DFT results

* gas-phase dissociation GaMe2(GeH3) → GaMe(GeH3) + CH3: r²SCAN-D4//ωB97X-D3(BJ) (remark: not checked against measurements) 0 K bond dissociation energy 2.89 eV
* reaction Ru(CH2CHCHCH2)(PhEt)(g) + 2 (CH3)3CNH2(g) → Ru(s) + 9 C2H4(g) + 2 HCN(g), PhEt: ethylbenzene: r²SCAN+rVV10//rev-vdW-DF2 (remark: this method missed its lab check, putting depositions too far uphill) reaction energy (electronic) 10.25 eV, ΔrG at 200 °C, pi = 1 bar for every gas 3.07 eV, ΔrG at 300 °C, pi = 1 bar for every gas 1.74 eV, ΔrG at 400 °C, pi = 1 bar for every gas 0.43 eV
* Zn-doped, O-deficient tetragonal ZrO2 (P42/nmc) with Zn on 9.38% of cation sites and compensating vacancies on 4.69% of O sites, σ = 0, single SQS configuration, Zr29Zn3O61: DFT-HSE06 (remark: not checked against measurements; the tetragonal cell is distorted, and is tetragonal only on average) mean optical dielectric constant 4.57
* substitutional Al on the Cu site in amorphous Cu50Zr50, mean value over the sites sampled: DFT-r2SCAN (remark: a learned potential made the glass) net atomic charge of Al from Bader analysis -0.31 e, Bader region volume of the Al atom 16.9 Å^3, magnetic moment per Al atom 0.0 μ_B, distance from Al to its nearest neighbor 2.47 Å